First-principles data

r2SCAN+rVV10 gives the reaction O-[C4H12NSi]* + Hf(OtBu)4 → O-Hf(OtBu)3* + [C4H12NSi]OtBu (Hf(OtBu)4 = tetrakis(tert-butoxo)hafnium) at a full inhibitor layer of bis(dimethylamino)dimethylsilane (bound by SiMe2(NMe2)2 + H* → SiC4H12N* + C2H7N; 2.1 per nm²), less one molecule per cell, on amorphous SiO2 with 4.1 OH per nm² (1.45 nm² cell) (remark: not checked against measurements; from a constrained structure, not a true saddle; one patch of a glass that a learned potential made; the reference layer relaxed to a lower form; the slab has a lower form) a ΔETS (vs. separated reactants) of 0.87 eV.
optB88-vdW//r2SCAN+rVV10 gives the reaction Ru(tmm)(CO)3 → C7H5O3Ru* + H* (by C-H scission; Ru(tmm)(CO)3 = tricarbonyl(trimethylenemethane)ruthenium) at a full inhibitor layer of butylphosphonic acid (bound by BuPO3H2 → PC4H10O3* + ½ H2; 5.7 per nm²) on clean ruthenium (0001) surface (1.57 nm² cell) (remark: not checked against measurements; a surface atom is drawn up, over an unknown barrier; from a constrained structure, not a true saddle; its electronic state is in doubt; the reference layer relaxed to a lower form) a ΔETS (vs. separated reactants) of 7.50 eV, an activation barrier from the adsorbed state of 8.03 eV and a TS energy on the inhibited surface relative to that on the uninhibited surface, each at its best site of 10.23 eV.
HSE06-D3(BJ)//r2SCAN+rVV10 gives the reaction O-[C4H12NSi]* + HfCl4 → O-HfCl3* + [C4H12NSi]Cl* at a full inhibitor layer of (dimethylamino)trimethylsilane (bound by SiMe3(NMe2) → SiC4H12N* + CH3*; 0.9 per nm²) on bare noncrystalline Al₂O₃ (1.11 nm² cell) (remark: not checked against measurements; from a constrained structure, not a true saddle; one patch of a glass that a learned potential made) a ΔETS (vs. separated reactants) of -0.16 eV and an activation barrier from the adsorbed state of 2.52 eV.
r2SCAN+rVV10 predicts that the reaction O-H* + MoCl5 → O-MoCl4* + HCl at a full inhibitor layer of acetic acid (bound by AcOH + OH* → C2H3O2* + H2O; 3.9 per nm²), less one molecule per cell, on a-Ta₂O₅ slab with 4.7 surface OH per nm² (1.27 nm² cell) (remark: not checked against measurements; one patch of a glass that a learned potential made; the slab has a lower form) has a ΔETS (vs. separated reactants) of -0.57 eV, an activation barrier from the adsorbed state of 1.15 eV, a TS energy on the inhibited surface relative to that on the uninhibited surface, each at its best site of 1.58 eV, a reaction energy to the adsorbed products, relative to the separated reactants of -1.47 eV and a ΔE, separated reactants → separated products of -1.18 eV.
optB88-vdW//r2SCAN+rVV10 predicts that the reaction Hf(MeCp)2Me(OMe) → C14H19HfO* + H* (by C-H scission; Hf(MeCp)2Me(OMe) = methoxo(methyl)bis(methylcyclopentadienyl)hafnium) at a full inhibitor layer of acetylacetone (enol) (bound by Hacac → C5H7O2* + ½ H2; 2.7 per nm²) on clean tungsten (110) surface (1.48 nm² cell) (remark: not checked against measurements; an unconfirmed saddle) has a ΔETS (vs. separated reactants) of 1.03 eV, an activation barrier from the adsorbed state of 2.01 eV and a TS energy on the inhibited surface relative to that on the uninhibited surface, each at its best site of 3.27 eV.
optB88-vdW//r2SCAN+rVV10 gives the reaction [C6H4N3]* + HfCp(NMe2)3 → NMe2* + [C6H4N3]Hf(C5H5)(NMe2)2* (HfCp(NMe2)3 = (cyclopentadienyl)tris(dimethylamido)hafnium) at a full inhibitor layer of benzotriazole (bound by benzotriazole → C6H4N3* + ½ H2; 4.7 per nm²), less one molecule per cell, on clean copper (111) surface (1.48 nm² cell) (remark: not checked against measurements; a higher saddle may lie on the way; a surface atom is drawn up, over an unknown barrier; from a constrained structure, not a true saddle) a ΔETS (vs. separated reactants) of 1.24 eV and an activation barrier from the adsorbed state of 2.29 eV.
HSE06-D3(BJ)//r2SCAN+rVV10 gives the reaction N-H* + MoCl5 → N-MoCl4* + HCl at a full inhibitor layer of pivalic acid (bound by tBuCOOH + NH2* → C5H9O2* + NH3; 3.4 per nm²), less one molecule per cell, on amorphous Si3N4 with 4.3 NH2 and 4.3 NH per nm² (1.16 nm² cell) (remark: not checked against measurements; from a constrained structure, not a true saddle; its edge-sharing tetrahedra may be unusually reactive; one patch of a glass that a learned potential made; the slab has a lower form; the true top may be higher) a ΔETS (vs. separated reactants) of -0.89 eV, an activation barrier from the adsorbed state of 0.31 eV and a TS energy on the inhibited surface relative to that on the uninhibited surface, each at its best site of 0.38 eV.
optB88-vdW//r2SCAN+rVV10 predicts that the reaction C4H10O3P* + H2O → BuPO3H2 + OH* at a full inhibitor layer of butylphosphonic acid (bound by BuPO3H2 + OH* → PC4H10O3* + H2O; 3.3 per nm²) on a-HfO₂ slab with 6.7 surface OH per nm² (1.19 nm² cell) (remark: r2SCAN+rVV10 missed its lab check on layers' densities and losses; one patch of a glass that a learned potential made; the saddle may be that of another motion) has a ΔETS (vs. separated reactants) of 0.06 eV.